DFT results

formula	space group	system	method	result
rhombohedral Al2Ga4PSb5	R3, no. 146	(10-10)-plane biaxial strain: -4.5%	SevenNet-0 (machine-learned potential)	average volume per atom 27.4 Å³/atom
monoclinic ordered Ta0.5Nb0.5As	Cm, no. 8	-	r2SCAN	ρ_calc 9.919 g/cm^3; avg. NN distance r_NN 2.616 Å; unit cell dimension a 13.86 Å; cell parameter along the b axis 3.454 Å; cell length c 5.990 Å; angle between the a and c axes of the conventional cell 98.25 °
tetragonal AgBr5ClCs2Pb	I4mm, no. 107	-	LDA	formation enthalpy -1.49 eV atom⁻¹
cubic BaBiNaO6Ti	F-43m, no. 216	-	PBEsol	effective mass of electrons 0.35 m₀
tetragonal Pd5SY	P4/mmm, no. 123	-	MACE-MPA-0 (machine-learned potential)	formation enthalpy -0.60 eV atom⁻¹
Cu4MnNiGe2S8	Amm2	-	PBEsol	magnetization M 0.34 Bohr magnetons per atom
PtPd3P	C2/m	-	r2SCAN	average volume per atom 15.1 Å³/atom
Pb7SnSe8	Fm-3m	-1% biaxial strain in the (001) plane	PET-MAD-S 1.6 (machine-learned potential)	strain-induced change in total energy 2.266 meV atom⁻¹; average in-plane normal stress (+ tensile, − compressive) -1.295 GPa
tetragonal Ca2P4SiSn	I-4, no. 82	-	PBEsol	effective mass of electrons 0.63 m₀
In3As2Sb	Immm	-	LDA	formation enthalpy -0.04 eV atom⁻¹
tetragonal Al4Ge2NiY2	I4/mmm, no. 139	(110)-plane biaxial strain: -2.4%	PET-OMat-S (machine-learned potential)	strain-induced change in total energy 14.30 meV atom⁻¹; average in-plane normal stress (+ tensile, − compressive) -5.367 GPa
IrAuS4	P2/m	+2.25% biaxial strain in the (001) plane, other dimensions held	r2SCAN	hole effective mass (harmonic mean over directions) 0.778 m₀; strain-induced change in total energy 12.39 meV atom⁻¹; average in-plane normal stress (+ tensile, − compressive) 4.427 GPa
MnPt6Ni	P4/mmm	-	r2SCAN	magnetization M 0.80 Bohr magnetons per atom
monoclinic CaMg4O6Sr	C2/m, no. 12	(001)-plane biaxial strain: +1%	rigid-ion Morse (force field)	average volume per atom 12.1 Å³/atom
monoclinic P3SbSi2Zn2	C2, no. 5	-	M05	theoretical lowest direct bandgap 2.434 eV
BaCaZnS3	Cmcm	-	HLE16	effective mass of electrons 0.63 m₀